First-principles data

gas-phase fragmentation of the Si2H3⁻ anion to SiH2Si⁻ and atomic hydrogen, parent molecule: disilenyl radical
functional: ωB97M-V//ωB97X-D3(BJ)
remark: not checked against measurements
reaction energy for dissociation at 0 K: 3.19 eV

anion fragmentation (SeCl(NCO)⁻ → SeCl + NCO⁻, gas phase)
functional: ωB97M-V//ωB97X-D3(BJ)
remark: not checked against measurements
reaction energy for dissociation at 0 K: 1.24 eV

gas-phase dissociation SnH2(NMe3)⁺ → SnH(NMe3) + H⁺
functional: ωB97M-V//ωB97X-D3(BJ)
remark: not checked against measurements
reaction energy for dissociation at 0 K: 9.25 eV

the gas-phase dissociation ZrMeF2⁻ → ZrMeF + F⁻
functional: ωB97M-V//ωB97X-D3(BJ)
remark: not checked against measurements; a ground state's spin is unsure
reaction energy for dissociation at 0 K: 4.44 eV

SiH3O neutral loss (SiF(OSiH3)⁻ → SiF⁻, gas phase)
functional: ωB97M-V//ωB97X-D3(BJ)
remark: not checked against measurements
reaction energy for dissociation at 0 K: 5.12 eV

the gas-phase dissociation AlCl(OSiMe3)⁻ → AlCl⁻ + OSiMe3
functional: ωB97M-V//ωB97X-D3(BJ)
remark: not checked against measurements
reaction energy for dissociation at 0 K: 5.63 eV

gas-phase dissociation MgMeCl⁻ → MgCl⁻ + CH3
functional: ωB97M-V//ωB97X-D3(BJ)
remark: not checked against measurements
reaction energy for dissociation at 0 K: 1.59 eV

the gas-phase dissociation HfMe(NMe2)2⁺ → HfMe(NMe2)⁺ + NMe2
functional: ωB97M-V//ωB97X-D3(BJ)
remark: not checked against measurements
reaction energy for dissociation at 0 K: 4.42 eV

reaction AlF⁺(g) → Al⁺(g) + F(g)
functional: ωB97M-V//ωB97X-D3(BJ)
remark: not checked against measurements
reaction energy for dissociation at 0 K: 2.91 eV

the gas-phase dissociation Cu(nacnac)(PH3)⁺ → Cu(nacnac) + PH3⁺, nacnac: N,N'-dimethyl-2,4-pentanediiminato
functional: ωB97M-V//ωB97X-D3(BJ)
remark: not checked against measurements
reaction energy for dissociation at 0 K: 4.63 eV

gas-phase dissociation MoO(acac)2⁻ → Mo(acac)2 + O⁻, acac: acetylacetonato
functional: ωB97M-V//ωB97X-D3(BJ)
remark: not checked against measurements; a ground state's spin is unsure
reaction energy for dissociation at 0 K: 4.89 eV

the gas-phase dissociation Ir(Me-amd)(C2H4)2⁺ → Ir(C2H4)2⁺ + Me-amd, Me-amd: N,N'-dimethylacetamidinato
functional: ωB97M-V//ωB97X-D3(BJ)
remark: not checked against measurements; a ground state's spin is unsure
reaction energy for dissociation at 0 K: 4.43 eV

NH2 neutral loss (IrCl2(NH2)⁻ → IrCl2⁻, gas phase)
functional: ωB97M-V//ωB97X-D3(BJ)
remark: not checked against measurements
reaction energy for dissociation at 0 K: 1.98 eV

gas-phase dissociation Ge(O)Me2⁺ → Ge(O)Me + CH3⁺
functional: ωB97M-V//ωB97X-D3(BJ)
remark: not checked against measurements
reaction energy for dissociation at 0 K: 3.85 eV

gas-phase dissociation Ti(NH2)3(NMe2)⁻ → Ti(NH2)2(NMe2) + NH2⁻
functional: ωB97M-V//ωB97X-D3(BJ)
remark: not checked against measurements
reaction energy for dissociation at 0 K: 3.27 eV

gas-phase fragmentation of the AsO2H⁻ anion to As(O)H⁻ and atomic oxygen
functional: ωB97M-V//ωB97X-D3(BJ)
remark: not checked against measurements
reaction energy for dissociation at 0 K: 4.24 eV